DFT results

Task: estimate the r2SCAN+rVV10 result for Cs3VO3Se [P21/m].
Answer: volume 26.2 Å³ per atom

Task: estimate the r2SCAN result for tetragonal Ti5NiRu4 [P4/mmm].
Answer: states at the Fermi level per eV per atom of its element (Ti 3d) 0.42, states at the Fermi level per eV per atom of its element (Ni 3d) 0.29 and states at the Fermi level per eV per atom of its element (Ru 4d) 0.12

Task: estimate the r2SCAN+rVV10 result for tetragonal CaGeTe2 [P4/mmm].
Answer: nearest neighbours (Ca–Te) 3.08 Å and nearest neighbours (Ge–Te) 3.08 Å

Q: What does r2SCAN give for Zr4CON2 [P2/m]?
A: The states at the Fermi level per eV per atom of its element (Zr 4d) is 0.45, the states at the Fermi level per eV per atom of its element (C 2p) is 0.094, the states at the Fermi level per eV per atom of its element (O 2p) is 0.069 and the states at the Fermi level per eV per atom of its element (N 2p) is 0.091.

Q: What does r2SCAN+rVV10 shifted to the HSE06 gap give for monoclinic C4H14Cl4HgN2 [P2_1/c]?
A: The refractive index at 589 nm (perpendicular to the ab plane) is 1.79, the refractive index at 589 nm (along b) is 1.81 and the refractive index at 589 nm (along a) is 1.82.

Task: estimate the r2SCAN result for orthorhombic Y5ScZn6 [Cmmm].
Answer: plasma frequency 3.67 eV, rms Fermi velocity 3.57 ×10⁵ m/s, resistivity times mean free path 14.2 ×10⁻¹⁶ Ω m², lowest plasma frequency 3.35 eV, highest plasma frequency 3.92 eV and resistivity times mean free path along best axis 13.1 ×10⁻¹⁶ Ω m²

Q: What does r2SCAN+rVV10 give for monoclinic Nb2SiSe4 [P2_1/c]?
A: The nearest neighbours (Si–Se) is 2.50 Å and the nearest neighbours (Nb–Se) is 2.64 Å.

Task: estimate the r2SCAN+rVV10 result for hexagonal Mo3Se2S4 [P-6m2].
Answer: hole mass (in the ab plane) 0.90 m_e and hole mass (along c) 1.6 m_e

Task: estimate the r2SCAN result for tetragonal Ag4Zn3 [I4/mmm].
Answer: shear modulus 29.3 GPa, Young's modulus 80.3 GPa, Poisson ratio 0.37, density 9.39 g/cm³, hydrostatic bulk modulus 103 GPa and universal anisotropy index 2.9

Q: What does r2SCAN give for tetragonal HfZr2Ti [I-4m2]?
A: The formation energy is 0.10 eV per atom.

Task: estimate the r2SCAN shifted to the HSE06 gap result for monoclinic Rb2(PF6)Cl [C2/m].
Answer: onset of direct absorption at 1 per μm 6.58 eV, calculated onset above band gap 0.21 eV, onset of direct absorption at 10 per μm 8.18 eV, direct absorption at 589 nm 0.00 per μm and efficiency of an ideal solar cell 0.5 μm thick by direct absorption 0.0 %

Task: estimate the r2SCAN result for cubic Fe7PtN2 [Fm-3m].
Answer: shear modulus 82.5 GPa, Young's modulus 219 GPa, Poisson ratio 0.33, density 9.14 g/cm³, hydrostatic bulk modulus 210 GPa and universal anisotropy index 0.09

Q: What does r2SCAN give for trigonal LaScZn2Al2 [P-3m1]?
A: The formation energy is -0.50 eV per atom.

Q: What does r2SCAN+rVV10 give for monoclinic La3SnTe2 [C2/c]?
A: The states at Fermi level with spin-orbit coupling is 0.37 per eV per atom.

Task: estimate the r2SCAN result for orthorhombic ScNiZn2 [Cmcm].
Answer: unscreened plasma energy of free electrons 4.53 eV, least unscreened plasma energy over polarisations 3.24 eV, lowest plasmon 13.92 eV, plasmonic quality −ε1/ε2 at 633 nm 0.04, sunlight absorbed by an opaque piece 37 % and daylight through a 10 nm film 21 %

Task: estimate the r2SCAN+rVV10 result for Cs3Tl2Br7 [I4/mmm].
Answer: field gradient Vzz (Tl) 0.60 ×10²¹ V/m² and field gradient's asymmetry (Tl) 0.00